{"compound": "Sc2Ti2SiGe", "space_group": "#74", "method": "r2SCAN meta-GGA", "E_f [eV/atom]": -0.77}
{"compound": "MgCd3PdPtCu6", "space_group": "R3m", "method": "PET-OMat-S (machine-learned potential)", "E_f [eV/atom]": -0.19}
{"compound": "ordered Ta2.5Nb1.5N3", "space_group": "#12", "method": "DFT (PBEsol)", "E_f [eV/atom]": -1.13}
{"compound": "Cs4IrS2O2", "space_group": "#2", "method": "WC", "remark": "doubtful: it includes the strain energy of another functional's geometry", "E_f [eV/atom]": -1.01}
{"compound": "K3ScH4F2", "space_group": "#2", "method": "r2SCAN meta-GGA", "E_f [eV/atom]": -1.44}
{"compound": "Nb10SeO3", "space_group": "#38", "method": "r2SCAN+rVV10", "remark": "doubtful: it includes the strain energy of another functional's geometry", "E_f [eV/atom]": -0.93}
{"compound": "Hf4NiPtSi6", "space_group": "#42", "method": "r2SCAN+rVV10", "remark": "doubtful: it includes the strain energy of another functional's geometry", "E_f [eV/atom]": -0.71}
{"compound": "SrGa6", "space_group": "P4/mmm", "method": "r2SCAN meta-GGA", "E_f [eV/atom]": -0.30}
{"compound": "Hf4InGaN2", "space_group": "#187", "method": "HSE06 hybrid DFT", "remark": "doubtful: it includes the strain energy of another functional's geometry", "E_f [eV/atom]": -1.13}
{"compound": "MnRhPtAl", "space_group": "F-43m", "method": "PET-OMat-S (machine-learned potential)", "E_f [eV/atom]": -0.72}
{"compound": "HfSeTe", "space_group": "#216", "method": "MACE-MPA-0 (machine-learned potential)", "E_f [eV/atom]": -1.09}
{"compound": "Ti3Mn4Cr", "space_group": "#229", "method": "DFT (PBEsol)", "E_f [eV/atom]": -0.25}